Calculated properties

La2IrPt in P21/m by r2SCAN meta-GGA → density of states at the Fermi level 0.48 per eV per atom
trivanadium tetrasulfide in P63/m, no. 176 by r2SCAN meta-GGA → average vanadium spin moment with its induced spin polarisation included 1.87 μB
Ba1 Ca6 Sr10 in P-31m, no. 162 by r2SCAN meta-GGA → Fermi-level DOS projected onto Ba 5d orbitals (per eV per Ba atom) 1.26, Fermi-level DOS projected onto Sr 4d orbitals (per eV per Sr atom) 0.74, Fermi-level DOS projected onto Ca 3d orbitals (per eV per Ca atom) 0.51
Br1 Cl4 Rb1 V1 in C2/m, no. 12 by r2SCAN+U+rVV10 shifted to the HSE06 gap → n (λ = 589 nm, E at 55° to c) 1.82, nb(589 nm) 1.90, refractive index at 589 nm for light polarized at 30° to a 1.98